DFT results

When Te4 Ti1 Zn1 in #10 is calculated with DFT (r2SCAN), the density of states within about 0.4 eV of the Fermi level is 0.415 states/eV per atom.
When a Zr_Y center in B2 Ru3 Y1 in #65 (1-in-6 doping, with -1.6% equibiaxial strain parallel to (10-10)) is calculated with DFT (r2SCAN), the substitution energy is -0.12 eV.
We ran LAK on a Vac_Sb[0] center in Al3 As2 Sb1 in #119 (vs. pure elements, 30 atoms/cell) (remark: doubtful: it includes the strain energy of another functional's geometry) and found that its formation energy is 2.80 eV.
We ran DFT-PBEsol on a Vac_Al[0] center (next to 4 As) in Al2 As3 Ga2 P1 in #6 (cell size N_atoms = 32) (remark: doubtful: the moment doesn't fit the electron count, so bands are partly filled on this k-mesh) and found that its computed widest gap near the Fermi level is 0.935 eV and its computed gap between filled and empty levels is 0.000 eV.
We ran PET-OMat-S (machine-learned potential) on Y3Sc4N7 in C2/m and found that its shear modulus (Hill average) is 129.8 GPa, its Young's modulus (Hill average) is 310.8 GPa and its Poisson's ratio (Hill average) is 0.198.
When vacancy-ordered double perovskite Cs2SnCl6 in Fm-3m is calculated with PET-MAD-S 1.6+D3(BJ) (machine-learned potential), the formation energy is -1.87 eV per atom.
When Co1 Fe2 Mn2 in #12 is calculated with optB86b-vdW, the density of states within about 0.2 eV of the Fermi level is 1.423 states/eV per atom, the spin polarisation near the Fermi level is 13.22 % and the largest spin moment on one atom is 2.146 μB.
When the (11-20) facet of Cu1 O1 S1 Y1 in #160 (d_slab = 9.5 Å) is calculated with WC (remark: doubtful: it includes the strain energy of another functional's geometry), the surface energy is 0.98 J/m².
When a Fe_W center in Se3 Ta1 Te1 W1 in #156 (substituted fraction x = 1/4) is calculated with rev-vdW-DF2, the substitution energy is 1.12 eV.
We ran DFT-PBE on the (100) surface of Lu2Si3N4O3 in P-421m (3.8 Å film) and found that its electron affinity is 2.85 eV.
We ran DFT-PBEsol on the (10-10) facet of Al1 Co1 in #166 (d_slab = 5.5 Å) and found that its magnetic moment is 0.43 μB per atom.
When the (11-20) facet of ordered Mg0.2Zn0.8S in #160 (d_slab = 7.8 Å) is calculated with HSEsol, the electron affinity is 3.10 eV.
We ran PET-MAD-S 1.6 (machine-learned potential) on an Al_Zn center (site 1 of 2) in ordered Mg0.5Zn0.5O in #12 (substituted fraction x = 1/9) and found that its substitution energy is -2.15 eV.
We ran DFT-PBEsol on the (100) facet of Ca1 Fe2 P2 in #139 (d_slab = 7.6 Å) and found that its work function is 4.13 eV.
We ran PET-MAD-S 1.6 (machine-learned potential) on the (0001) facet of Au2 Cu9 Pt1 in #164 (d_slab = 19.2 Å) and found that its surface energy is 1.38 J/m².
We ran DFT-PBEsol on a Zn_Ni center in γ-Ni (substituted fraction x = 1/27) and found that its lattice constant a is 3.470 Å, its mean distance from the doped site to its 12 nearest neighbours is 2.467 Å and its change in volume per atom is 0.712 %.
We ran DFT-PBE on the (001) facet of C3 Ta2 Zr1 in #71 (d_slab = 4.8 Å) and found that its surface energy is 3.82 J/m².
When the (100) facet of ordered HgS0.8Se0.2 in #119 (d_slab = 8.4 Å) is calculated with DFT-PBEsol, the mean distance to the nearest neighbour is 2.492 Å, the distance between the film's outermost nuclei is 6.830 Å and the shortest distance between two atoms is 2.463 Å.
We ran PBE0 on Al1 Ga1 O6 Sc2 in #146 (remark: doubtful: it includes the strain energy of another functional's geometry) and found that its energy of mixing from GaAl3O6 and GaSc3O6 in the R3 structure is 18.25 meV/atom.
We ran DFT-PBEsol on the (100) facet of Cu3 Sc1 in #139 (d_slab = 7.9 Å) and found that its density of states within about 0.2 eV of the Fermi level is 0.616 states/eV per atom.
When the (111) facet of face-centered cubic Ag (d_slab = 14.0 Å) is calculated with rev-vdW-DF2, the density of states within about 0.2 eV of the Fermi level is 0.279 states/eV per atom.
We ran DFT-PBEsol on the (100) surface of GaPb2Sn2 in P2/c (18.3 Å film) and found that its work function is 4.01 eV.
We ran DFT-PBE on a C_N center (next to 3 V) in N8 Sb3 V3 in #146 (substituted fraction x = 1/16) and found that its substitution energy is 2.88 eV.
When a Vac_Si[0] center (site 1 of 2) in ordered Ge0.25Si0.75O2 in #10 (cell size N_atoms = 48) is calculated with DFT-PBEsol (remark: doubtful: the moment doesn't fit the electron count, so bands are partly filled on this k-mesh), the net spin moment of the cell is 3.031 μB and the largest spin moment on one atom is 0.317 μB.